Computed values

Q: What does LDA give for layered hexagonal (held flat) AlN with Sr on 12.5% of the cation sites and Hf on 12.5% of the cation sites (stress-free, one quasi-random Al36Sr6Hf6N48 cell) (remark: the same calculation in HSE06 missed its lab check)?
A: The calculated Eg (counting any defect levels) is 1.96 eV.

Q: What does HSE06 on r2SCAN+rVV10 geometries give for a bilayer of GaSe-type Ga2SeTe (Se-Ga-Ga-Te from the bottom) in AbbA CbbC stacking (stacking listed bottom to top, anions in uppercase) (remark: not checked against measurements)?
A: The calculated Eg is 1.72 eV.

Task: estimate the HSE06 on r2SCAN+rVV10 geometries result for the zinc blende polymorph of AlN with an anion-site As fraction of 8.33% (no applied stress or strain, modeled with an Al48N44As4 cell) (remark: this method missed its lab check).
Answer: calculated Eg (counting any defect levels) 1.96 eV

Q: What does HSE06 on r2SCAN+rVV10 geometries give for antipolar orthorhombic Pbca Hf0.5Zr0.5O2 with a potassium cation fraction of 6.25% and a compensating oxygen-vacancy concentration of 4.69% of O sites (fully relaxed Hf15Zr15K2O61 supercell, one special quasi-random structure) (remark: not checked against measurements)?
A: The calculated Eg (counting any defect levels) is 5.18 eV.

Q: What does optB86b-vdW give for a bilayer of GaSe-type In2SeTe (Se-In-In-Te from the bottom) in AbbA CaaC stacking (sites lettered from the bottom, anions in capitals) (remark: not checked against measurements)?
A: The calculated Eg is 0.79 eV.

Task: estimate the HSE06 on r2SCAN+rVV10 geometries result for SrTiO3 in the perovskite structure with 2 Bi and 2 Sc substituting for Sr and Ti, respectively, per 8 f.u. (single special quasirandom structure, fully relaxed (zero stress), SG Cc) (remark: not checked against measurements).
Answer: calculated Eg 3.92 eV

Task: estimate the LDA result for cubic rocksalt (B1) AlN with zinc and germanium substituting 4.17% and 4.17% of the cations, respectively (fully relaxed Al44Zn2Ge2N48 supercell, one special quasi-random structure) (remark: the same calculation in HSE06 missed its lab check).
Answer: calculated Eg (counting any defect levels) 2.81 eV

Task: estimate the LDA result for Pca2₁ HfO2 with 6.25% Ti on the cation sites (0% biaxial strain relative to the polar phase's (001) plane, lowest-energy orientation for this phase, one Hf30Ti2O64 SQS cell) (remark: not checked against measurements).
Answer: calculated Eg (counting any defect levels) 3.02 eV

Task: estimate the HSE06 on r2SCAN+rVV10 geometries result for AlN:Zn,W (12.5 and 4.17 cat%, respectively), layered hexagonal structure with the layers fixed flat (fully relaxed Al40Zn6W2N48 supercell, one special quasi-random structure) (remark: this method missed its lab check).
Answer: calculated Eg (counting any defect levels) 1.25 eV

Task: estimate the HSE06 on r2SCAN+rVV10 geometries result for polar orthorhombic Hf0.5Zr0.5O2 (space group 29) with cation-site Zn at 3.12% and compensating O vacancies on 1.56% of the O sublattice (Zr16Hf15ZnO63 SQS (one configuration), (001) film strained biaxially by 0%, collective polarization reversal with role reversal of polar and spacer layers).
Answer: calculated Eg (at the transition state) 5.46 eV

Task: estimate the r2SCAN+rVV10 result for a pair of identically oriented GaS monolayers stacked as AbbA BccB (compressed along the stacking direction at 1 GPa, stacking written bottom first, anions in caps) (remark: not checked against measurements).
Answer: calculated Eg 2.29 eV

Q: What does HSE06 on r2SCAN+rVV10 geometries give for wurtzite AlN with Mg on 12.5% of the cation sites and W on 4.17% of the cation sites (stress-free, one quasi-random Al40Mg6W2N48 cell, uniform polarization reversal through the layered hexagonal structure)?
A: The calculated Eg (at the transition state) is 1.94 eV.

Task: estimate the HSE06 on r2SCAN+rVV10 geometries result for a bilayer of GaSe-type Ga2SeTe (Se-Ga-Ga-Te from the bottom) on ZrSe2 in AbC BaaB stacking (sites lettered from the bottom, anions in capitals, strained to a common lattice) (remark: not checked against measurements).
Answer: calculated Eg 0.66 eV

Task: estimate the HSE06 on r2SCAN+rVV10 geometries result for polar orthorhombic (Pca21) ZrO2 with uncompensated vacancies on 1.56% of the O sites ((111) film at -2% biaxial strain, Zr32O63 cell, lowest unconstrained path found for polarization reversal in 32 formula units).
Answer: calculated Eg (at the transition state) 2.54 eV

Q: What does PBEsol give for monoclinic (P21/c) HfO2 with Al on 6.25% of the cation sites and W on 3.12% of the cation sites (stress-free, one quasi-random Hf29Al2WO64 cell) (remark: not checked against measurements)?
A: The calculated Eg (counting any defect levels) is 2.41 eV.

Q: What does rev-vdW-DF2 give for a bilayer of ZrSSe (Se-Zr-S from the bottom) on ZrSe2 in AbC BaC stacking (site order bottom to top, uppercase = anion, coherently strained layers) (remark: not checked against measurements)?
A: The calculated Eg is 0.31 eV.

Task: estimate the HSE06 on r2SCAN+rVV10 geometries result for polar orthorhombic ZrO2 (space group Pca2₁) ((101) film, 0% biaxial strain, lowest-barrier unconstrained switching path found, 32 f.u.).
Answer: calculated Eg (at the transition state) 5.85 eV

Q: What does HSE06 give for wurtzite AlN with In on 8.33% of the cation sites and Gd on 8.33% of the cation sites (stress-free, one quasi-random Al40In4Gd4N48 cell) (remark: this method missed its lab check; 4f levels left out)?
A: The calculated Eg (counting any defect levels) is 4.18 eV.

Q: What does HSE06 on r2SCAN+rVV10 geometries give for polar orthorhombic (Pca21) HfO2 with Y on 6.25% of the cation sites and compensating vacancies on 1.56% of the O sites ((001) film at +1% biaxial strain, one quasi-random Hf30Y2O63 cell, lowest unconstrained path found for polarization reversal in 32 formula units)?
A: The calculated Eg (at the transition state) is 5.32 eV.

Task: estimate the LDA result for (La, V):ZrO2, antipolar orthorhombic Pbca, La/(all cations) = 9.38%, V/(all cations) = 9.38% (fully relaxed Zr26La3V3O64 supercell, one special quasi-random structure) (remark: not checked against measurements).
Answer: calculated Eg (counting any defect levels) 1.39 eV

Q: What does r2SCAN+rVV10 give for Ca-doped Sr5Ti4O13 (Ruddlesden-Popper phase, 4 Sr replaced per 2 formula units) (lowest in energy of the arrangements tried, cell shape and volume relaxed, space group C2221) (remark: not checked against measurements)?
A: The calculated Eg is 2.28 eV.

Task: estimate the r2SCAN result for 1L Ga2SSe2 (α-In2Se3 prototype, bottom→top S-Ga-Se-Ga-Se) (reversed form (fourfold metal above) on the polar form's lattice, polar form being the one with its fourfold metal below) (remark: not checked against measurements).
Answer: calculated Eg 1.66 eV

Q: What does PBEsol give for antipolar orthorhombic Pbca HfO2 with a strontium cation fraction of 6.25% and a compensating oxygen-vacancy concentration of 3.12% of O sites (+2% biaxial strain relative to the polar phase's (001) plane, lowest-energy orientation for this phase, one Hf30Sr2O62 SQS cell) (remark: not checked against measurements)?
A: The calculated Eg (counting any defect levels) is 4.15 eV.

Task: estimate the HSE06 on r2SCAN+rVV10 geometries result for wurtzite AlN with Zn on 8.33% of the cation sites and Hf on 8.33% of the cation sites ((0001) film at +3% biaxial strain, one quasi-random Al40Zn4Hf4N48 cell, lowest unconstrained path found for polarization reversal in 48 formula units).
Answer: calculated Eg (at the transition state) 3.61 eV

Task: estimate the LDA result for a bilayer of MoSSe (S-Mo-Se from the bottom) on MoSSe (Se-Mo-S from the bottom) in AbA BcB stacking (at -4% biaxial strain, sites lettered from the bottom, anions in capitals) (remark: not checked against measurements).
Answer: calculated Eg 0.99 eV

Task: estimate the HSE06 on r2SCAN+rVV10 geometries result for Al-doped tetragonal ZrO2 (P42/nmc, 12.5% cation substitution, 3.12% of O sites vacant for charge compensation) with dopants sequentially filling adjacent cation planes perpendicular to the b axis of the polar phase (no applied stress or strain, modeled with a Zr28Al4O62 cell) (remark: not checked against measurements).
Answer: calculated Eg (counting any defect levels) 5.52 eV

Q: What does r2SCAN+rVV10 give for rock-salt MgO:Sc with 2 Sc_Mg and 1 Mg vacancy in 16 formula units (lowest-energy configuration found, zero stress, space group Fmm2) (remark: not checked against measurements)?
A: The calculated Eg is 5.33 eV.

Task: estimate the HSE06 on r2SCAN+rVV10 geometries result for wz-AlN:Ca,Sn with 25% Ca and 25% Sn as percentages of all cation sites (stress-free, single Al24Ca12Sn12N48 special quasirandom structure, collective polarization reversal through the hexagonal-BN-like intermediate).
Answer: calculated Eg (at the transition state) 1.48 eV

Task: estimate the rev-vdW-DF2 result for a bilayer of GaSe-type GaInSe2 (Se-Ga-In-Se from the bottom) on ZrSe2 in AbC AccA stacking (sites lettered from the bottom, anions in capitals, strained to a common lattice) (remark: not checked against measurements).
Answer: calculated Eg 0.59 eV

Task: estimate the HSE06 on r2SCAN+rVV10 geometries result for HfO2:(Gd,F) in the polar Pca2₁ phase, 6.25% cation-site Gd and 3.12% anion-site F (zero pressure, single Hf30Gd2O62F2 SQS realization, lowest switching path found with all atoms free to move independently, 32 f.u.) (remark: 4f levels left out).
Answer: calculated Eg (at the transition state) 6.01 eV

Q: What does HSE06 on r2SCAN+rVV10 geometries give for wz-AlN:Be,Hf with 12.5% Be and 12.5% Hf as percentages of all cation sites (zero pressure, single Al36Be6Hf6N48 SQS realization, lowest switching path found with all atoms free to move independently, 48 f.u.)?
A: The calculated Eg (at the transition state) is 3.52 eV.

Task: estimate the HSE06 on r2SCAN+rVV10 geometries result for polar orthorhombic (Pca21) Hf0.25Zr0.75O2 with Y on 12.5% of the cation sites and compensating vacancies on 3.12% of the O sites (stress-free, one quasi-random Zr21Hf7Y4O62 cell, uniform polarization reversal with the polar and spacer layers swapping roles) (remark: a more distorted form of the stress-free polar phase is lower).
Answer: calculated Eg (at the transition state) 5.24 eV